Simulation summary

With DFT (PBEsol), we obtain for the (010) surface of NaLiH4N2 (Fdd2) (10.5 Å thick film) a surface formation energy of 0.22 J/m². With PET-OMat-S (machine-learned potential), we obtain for the (11-20) surface of lithium iron nitride LiFeN (P63mc) (5.9 Å thick film) a surface formation energy of 1.35 J/m². With DFT (PBE), we obtain for the (11-20) surface of wurtzite aluminum arsenide (P63mc) (6.0 Å thick film) (remark: doubtful: it includes the strain energy of another functional's geometry) a surface formation energy of 0.71 J/m². Calculations on the (111) surface of face-centered cubic gold (11.8 Å thick film) with r2SCAN+D3(BJ) (remark: doubtful: it includes the strain energy of another functional's geometry) yield a surface formation energy of 1.20 J/m². Measurements on Au (Fm-3m) find a mean surface energy of 1.4 J/m² (solid-vapor). With PET-OMat-S+D3(BJ) (machine-learned potential), we obtain for the (110) surface of hawleyite (cadmium sulphide) (10.5 Å thick film) a surface formation energy of 0.56 J/m². With DFT (PBEsol), we obtain for the (11-20) surface of MgBi2TiO6 (R-3) (5.6 Å film) a surface formation energy of 0.48 J/m². With revPBE+D3(BJ), we obtain for the (110) surface of ordered In0.5Al0.5Sb (I-42d) (9.0 Å thick film) (remark: doubtful: it includes the strain energy of another functional's geometry) a surface formation energy of 0.75 J/m². With SevenNet-l3i5 (machine-learned potential), we obtain for the (110) surface of CoPd2Ni (Pmm2) (8.5 Å film) a surface formation energy of 1.28 J/m². With DFT (PBEsol), we obtain for the (0001) surface of thallium metal (Tl) (P63/mmc) (8.3 Å thick film) (remark: doubtful: it includes the strain energy of another functional's geometry) a surface formation energy of 0.41 J/m². When Tl (phase not stated) is measured, the mean surface energy is 0.56 J/m² (553 K). Calculations on the (11-20) surface of nickel monoaluminide (NiAl) (R-3m) (8.1 Å thick film) with DFT (PBEsol) yield a surface formation energy of 1.93 J/m². Calculations on the (001) surface of bcc Fe (Im-3m) (12.7 Å film) with MACE-MPA-0 (machine-learned potential) yield a surface formation energy of 2.50 J/m². In experiments on Fe (α (bcc), Im-3m), the mean surface energy is 2.2 J/m². With MACE-MPA-0 (machine-learned potential), we obtain for the (111) surface of Au-Bi compound AuBi2 (Fm-3m) (12.3 Å thick film) a surface formation energy of 0.31 J/m². With DFT (PBEsol), we obtain for the (111) surface of fluorite-type PtSn2 (Fm-3m) (11.2 Å film) a surface formation energy of 0.64 J/m². With DFT (PBE), we obtain for the (010) surface of ordered Ge0.5Si0.5O2 (P21212) (7.0 Å thick film) a surface formation energy of 1.13 J/m². With r2SCAN meta-GGA, we obtain for the (010) surface of Ga3Sb2P (Imm2) (12.5 Å thick film) a surface formation energy of 0.56 J/m². With r2SCAN+rVV10, we obtain for the (001) surface of α-Sr2VO4 (I4/mmm) (12.6 Å thick film) (remark: doubtful: it includes the strain energy of another functional's geometry) a surface formation energy of 0.88 J/m². With optB88-vdW, we obtain for the (0001) surface of hexagonal yttria (P-3m1) (5.8 Å thick film) (remark: doubtful: it includes the strain energy of another functional's geometry) a surface formation energy of 1.02 J/m². Experimentally, Y2O3 (cubic, Ia-3) has a mean surface energy of 1.66 J/m² (surface enthalpy). Calculations on the (11-20) surface of In2AlPSb2 (P3m1) (8.7 Å thick film) with PET-MAD-S 1.6 (machine-learned potential) yield a surface formation energy of 0.38 J/m². Calculations on the (11-20) surface of Zn-Al compound ZnAl (R-3m) (7.2 Å thick film) with SevenNet-l3i5 (machine-learned potential) yield a surface formation energy of 0.81 J/m². With DFT-LDA, we obtain for the (11-20) surface of MgZnO2 (R3m) (8.0 Å film) a surface formation energy of 1.42 J/m². Calculations on the (11-20) surface of titanium aluminum nitride Ti3AlN4 (P3m1) (8.0 Å thick film) with DFT (PBEsol) yield a surface formation energy of 1.74 J/m². With DFT (PBE), we obtain for the (110) surface of chalcopyrite copper indium diselenide (I-42d) (10.2 Å thick film) (remark: doubtful: it includes the strain energy of another functional's geometry) a surface formation energy of 0.39 J/m². With r2SCAN+rVV10, we obtain for the (100) surface of Mg4ZnO5 (C2/m) (8.6 Å film) (remark: doubtful: it includes the strain energy of another functional's geometry) a surface formation energy of 3.47 J/m². Calculations on the (100) surface of ε-Ag3Sn (Pmmn) (12.2 Å thick film) with PET-OMat-S (machine-learned potential) yield a surface formation energy of 0.54 J/m².